compound  case  theory  remark  result
3C-SiC (space group F-43m) doped with 1.5×10²¹ cm⁻³ Zn occupying 3.12% of the Si sites  periodic dopants in charge state q = 0, undoped lattice parameters from r2SCAN, w/o SOC  TASK on r2SCAN geometries  not checked against measurements; its carriers are neither clearly free nor bound; the valence band edge is ill-defined  calculated mean energy of the 2nd-lowest spin-minority impurity band within the band gap above the VB edge 0.48 eV; calculated band bottom of the second-lowest minority spin impurity band in the band gap above the valence band maximum 0.37 eV; calculated top of the second-lowest minority-spin impurity band in the band gap, measured from the valence-band maximum 0.61 eV; band filling of the second-lowest minority-channel impurity band inside the gap 4 %; Zn share of the second-lowest minority-spin impurity band in the gap 15 %; weight of the second-lowest minority-spin in-gap impurity band on the atoms neighboring Zn 37 %
4H-SiC:Tl (P63mc, 1.56% of C sites, [Tl] = 7.6×10²⁰ cm⁻³)  ordered array of neutral impurities on hexagonal (h) sites, 4 nearest-neighbor Si, pure host's r2SCAN lattice, local symmetry 3m, spin-orbit coupling neglected  TASK on r2SCAN geometries  not checked against measurements; another form is close in energy, and other methods may prefer it  calculated mean energy of the 2nd-lowest spin-minority impurity band within the band gap above the VB edge 1.94 eV; calculated band bottom of the second-lowest minority spin impurity band in the band gap above the valence band maximum 1.66 eV; calculated top of the second-lowest minority-spin impurity band in the band gap, measured from the valence-band maximum 2.18 eV; band filling of the second-lowest minority-channel impurity band inside the gap 50 %; Tl share of the second-lowest minority-spin impurity band in the gap 33 %; weight of the second-lowest minority-spin in-gap impurity band on the atoms neighboring Tl 25 %